## hydroxylated monoclinic HfO2(001), with 7.6 bridging OH per nm², then modified (OH replaced by Br: 3.8 per nm²), recoil ejection of Br from the surface, kick along the outward normal to the Br atom, which has 2 Br-Hf bonds to the surface and lies 0.87 Å below the highest atom, 1.06 nm² cell at 0 K
PBEsol on r2SCAN geometries results
remark: not checked against measurements
frozen-geometry removal energy E_rem of neutral Br: 5.48 eV

## amorphous SiO2 with 1.4 free OH per nm², ligand transfer O* + BF3 → O-BF2* + F*, which hands F to a top Si atom (originally bonded to 4 O), 1.45 nm² cell
transition-state theory on ωB97M-V//r2SCAN+rVV10 results
remark: not checked against measurements; one patch of a glass that a learned potential made; the site is in a strained three-membered ring; the surface is metastable, as it has a lower form
log10 of the rate per empty site in s⁻¹ for gas-phase reactant at 1 Torr crossing the barrier at 150 °C: 2.7
log10 of the rate per empty site in s⁻¹ for gas-phase reactant at 1 Torr crossing the barrier at 250 °C: 2.4
log10 of the rate per empty site in s⁻¹ for gas-phase reactant at 1 Torr crossing the barrier at 350 °C: 2.2
log10(k/s⁻¹) from the adsorbed state at 150 °C: 8.2
log10(k/s⁻¹) from the adsorbed state at 250 °C: 8.9
log10(k/s⁻¹) from the adsorbed state at 350 °C: 9.4